DFT results

H2 adsorbed on product state of O-H* + MoCp2H2 → O-MoH(C5H5)2* + H2 on a-HfO2 at 6.7 OH nm⁻² (A = 1.19 nm² per cell) was studied in optB88-vdW//r2SCAN+rVV10 (remark: not checked against measurements; one patch of a glass that a learned potential made; the reference surface relaxed to a lower form), where its energy change on adsorption of the intact molecule (negative if bound) equals -0.14 eV.

Within transition-state theory on optB88-vdW//r2SCAN+rVV10, the reaction O-[C3H9Si]* + AlH3(NMe3) → O-AlH2(NMe3)* + [C3H9Si]H (AlH3(NMe3) = trihydrido(trimethylamine)aluminium) at a full inhibitor layer of (dimethylamino)trimethylsilane (bound by SiMe3(NMe2) + H* → SiC3H9* + C2H7N; 2.8 per nm²), less one molecule per cell, on amorphous SiO2 with 4.1 OH per nm² (1.45 nm² cell, gas at 10 Pa) (remark: not checked against measurements; from a constrained structure, not a true saddle; one patch of a glass that a learned potential made; the slab has a lower form; with estimated vibrations) is found to have a log10 of the net rate per site in s⁻¹ at 150 °C, ignoring competing reactions of -5.2, a log10 of the net rate per site in s⁻¹ at 250 °C, ignoring competing reactions of -4.4 and a log10 of the net rate per site in s⁻¹ at 350 °C, ignoring competing reactions of -3.8.

MoO2Cl2 adsorbed on TiN(111) capped with a complete F layer in place of the next N layer (A = 0.93 nm² per cell) was studied in RPBE//r2SCAN+rVV10 (remark: not checked against measurements; includes a rearrangement of the surface), where its energy change on adsorption of the intact molecule (negative if bound) equals 1.14 eV.